DFT results

The neutral H interstitial (Hᵢ) in tetragonal HfPt₆Cu (space group P4/mmm) (32-atom supercell) was studied in r2SCAN, where its electronic density of states near the Fermi level (within about 0.4 eV) equals 0.693 states/eV per atom. Within PET-OMAD-S+D3(BJ) (machine-learned potential), hexagonal SnZnTe₂ (space group P6₃mc) is found to have a frequency of the lowest Γ-point optical mode (negative values denote imaginary frequencies) of 19.66 1/cm. A neutral Sn vacancy (site 5 of 6) in Sn3Si2 (space group Cm) (30-atom cell) was studied in r2SCAN, where its electronic density of states near the Fermi level (within about 0.4 eV) equals 0.231 states/eV per atom. Within EAM (force field), monoclinic PtNiCu₆ (space group C2/m) (remark: without LO-TO splitting) is found to have a top zone-centre optical mode of 287 1/cm. Within PBEsol, La8Co3Pd (space group R-3m) is found to have an electronic density of states near the Fermi level (within about 0.4 eV) of 1.026 states/eV per atom and a La₂Pd–La₂Co mixing energy (R-3m endmembers as reference) of -7.045 meV per atom. cubic Sc₄Ir₇Ge₆ (space group Im-3m) was studied in PBEsol, where its electronic density of states near the Fermi level (within about 0.4 eV) equals 0.402 states/eV per atom. Within HSE06, a neutral Zr vacancy defect (Vac_Zr) in hexagonal ScZrPd₄Ga₂ (space group P-6m2) (relative to the pure elements, supercell of 32 atoms) (remark: doubtful: it includes the strain energy of another functional's geometry) is found to have a formation enthalpy of 3.57 eV. Within r2SCAN, a neutral Ca interstitial (Caᵢ) in cubic Ca₆Sn₂NF (space group Fm-3m) (30-atom supercell) is found to have a largest host-atom relaxation distance of 1.429 Å. A neutral In-on-Al antisite (next to 1 As and 3 P) in InAlPAs (space group Cm) (36-atom cell, from the pure elements) was studied in r2SCAN, where its formation enthalpy equals 0.60 eV. triclinic ordered Ta₀.₅Nb₀.₅W₂ (space group P-1) was studied in r2SCAN+rVV10, where its electronic density of states near the Fermi level (within about 0.4 eV) equals 0.447 states/eV per atom and its TaW₂–NbW₂ mixing energy (Cmcm endmembers as reference) equals 0.533 meV per atom. Within r2SCAN, a neutral Si vacancy (site 3 of 4) in W3MoSi8 (space group P4/mmm) (48-atom cell) is found to have a mean outward relaxation of the nearest neighbours around the defect of -0.027 Å and a largest host-atom relaxation distance of 0.129 Å. A neutral Mo vacancy defect (Vac_Mo) (site 4 of 4) in trigonal ordered MoS₁.₂₅Se₀.₇₅ (space group P3m1) (36-atom supercell) was studied in rev-vdW-DF2, where its computed occupied-unoccupied gap equals 0.000 eV.